formula & space group & system & method & result \\
\hline
HfZrSi2 & - & (100) film, about 11 Å thick (on the ordered crystal's own axes), with Sc for the outermost Zr & r²SCAN & DOS near E$_{F}$ (about ±0.2 eV) 0.410 states/eV per atom \\
ordered Zr$_{0.5}$Hf$_{0.5}$N & P4/mmm & - & PBEsol & DOS near E$_{F}$ (about ±0.2 eV) 0.299 states/eV per atom; mean Fermi speed 10.51 10⁵ m/s \\